At the optB88-vdW//rev-vdW-DF2 level, decomposition of adsorbed BHN(CH3)2 to adsorbed N(CH3)2 and adsorbed BH on the Mo(111) surface (remark: the same calculation in rev-vdW-DF2 missed its lab check) shows an activation energy from the adsorbed reactant of 0.69 eV.

According to r²SCAN+rVV10//rev-vdW-DF2, decomposition of adsorbed Ru(C2H4)F4 to adsorbed RuF4 and adsorbed C2H4 on the Ru(0001) surface (remark: the same calculation in rev-vdW-DF2 missed its lab check) has an activation energy from the adsorbed reactant of 0.69 eV.